First-principles data

Calculations on Hf₃W₂MoB₄ (Amm2, orthorhombic) with r2SCAN meta-GGA yield a shear modulus G of 175 GPa and a modulus of elasticity of 425 GPa.
Calculations on NiSbAs (Pmn2₁, orthorhombic) with r2SCAN+rVV10 yield a calculated bandgap energy of 0.00 eV.
Calculations on K₂Pd₄P₃ (I4̄m2, tetragonal) with r2SCAN meta-GGA yield a shear modulus G of 25 GPa and a modulus of elasticity of 68 GPa.
With r2SCAN meta-GGA, we obtain for the (112̄3) face of Ti₃ON (R3c, rhombohedral) a surface energy σ of 1.96 J m⁻².
Calculations on CdMoTeO₆ (P4̄2₁m, tetragonal) with r2SCAN+D4 yield a D_calc of 5.69 g/cm^3 and a formation energy with respect to competing phases of 1 meV per atom. Experiment gives it a density of 5.59 g/cm³ (tetragonal, directly measured density).
With r2SCAN meta-GGA, we obtain for the (100) surface of MnCo (Pm-3m) a surface energy σ of 2.32 J m⁻².
Calculations on GaN with r2SCAN, without spin-orbit coupling, over all directions yield an electron effective mass m* of 0.19 m_e. When it is measured, the electron mass is 0.2 m_e (wurtzite, 300 K).
Calculations on Ti₃Ru₄Si (R3̄m, rhombohedral) with r2SCAN meta-GGA yield a magnetic moment of 0.00 μ_B/atom.
Calculations on LuPtF₇ (P2₁/c, monoclinic) with G₀W₀@r2SCAN yield a calculated smallest vertical QP gap minus fundamental QP gap (G₀W₀ without e–h interaction) of 0.00 eV.
With r2SCAN meta-GGA, we obtain for YAu8Al4 (I4/mmm) a bulk modulus B_0 of 117 GPa.
Calculations on Zr₃Te₂ (I4/mmm, tetragonal) with r2SCAN, from the optical spectrum yield an ω_p,intra of 3.00 eV.
With r2SCAN with spin-orbit coupling, we obtain for Mg₃SeS₂ (P3̄m1, trigonal) a relative weight of the Rashba component in the r2SCAN conduction-band-edge spin texture of 0.00 % and a valley splitting Δ_v of the valence band edge at the r²SCAN level of 0.000 meV.